## cubic BAs [F-43m, No. 216], under [111] uniaxial compressive stress
DFT-r2SCAN results
interatomic distance of the most elongated B-As neighbor pair at 0% strain in compression: 2.072 Å
interatomic distance of the most elongated B-As neighbor pair at 0.8% strain in compression: 2.071 Å
interatomic distance of the most elongated B-As neighbor pair at 2% strain in compression: 2.068 Å
interatomic distance of the most elongated B-As neighbor pair at 4% strain in compression: 2.063 Å
interatomic distance of the most elongated B-As neighbor pair at 6% strain in compression: 2.060 Å
interatomic distance of the most elongated B-As neighbor pair at 8% strain in compression: 2.056 Å